derived from AMSET without the carriers' screening of phonons (r2SCAN's bands fitted to HSE06's, with spin-orbit coupling), and from the phonons' Boltzmann equation (r2SCAN) run on Mo4SiO8 (space group F-43m), temperature: 300 finished: figure of merit zT at 900 K and optimal electron doping, with κl scaled from its 300 K value = 0.12
r2SCAN+rVV10 run on Ba6CoO18Sc2Ta3 (space group R-3m, #166) finished: G = 73 GPa, tensile modulus = 188 GPa
DFT-r2SCAN run on Ga4GeO4 (space group I-4) finished: formation enthalpy = -1.3 eV per atom
r2SCAN+rVV10 run on BiO6PbYZr (space group Pc, #7) finished: average volume per atom = 15 Å³/atom
Meep, on r2SCAN with the gap of HSE06 run on CaDyTiTaO4N2 (space group Pc) finished: WGP ER (λ = 193 nm) = 46.9 dB, wire-grid transmission for the passed polarisation at 193 nm = 27 %
r2SCAN+rVV10 run on orthorhombic AsZn (111) surface finished: surface formation energy = 0.7 J m-2
DFT-r2SCAN run on AlB2-type ZrB2 (space group P6/mmm), (10-11) surface finished: surface formation energy = 2.9 J m-2
r2SCAN+rVV10 run on AlAs4Ge2Li (space group I-4, #82) finished: compression modulus = 61 GPa